r2SCAN+rVV10 predicts that the etch step (*N)2(*NH)SiCl + H2O(g) → (*N)2SiCl(OH)···*NH2 (H2O adding across the Si-N back bond (to *NH)) on (0001) surface of β-Si3N4 terminated by NH2 (6.0 nm⁻²) and NH (6.0 nm⁻²) (cell area 1.50 nm²) (remark: not checked against measurements) has an energy of adsorption before reaction (negative = favourable) of -0.44 eV and a ΔE_r for the best of the sites examined (separated reactants to product) of 0.96 eV.
transition-state theory with Eckart tunneling on ωB97M-V//ωB97X-D3(BJ) gives the gas-phase silylation WF6 + SiH2Cl2 → W(SiHCl2)F5 + HF (remark: not checked against measurements) a log10(k_∞/k_coll) at 100 °C of -34.5, a log10(k_∞/k_coll) at 200 °C of -28.2, a log10(k_∞/k_coll) at 300 °C of -24.1 and a log10(k_∞/k_coll) at 400 °C of -21.2.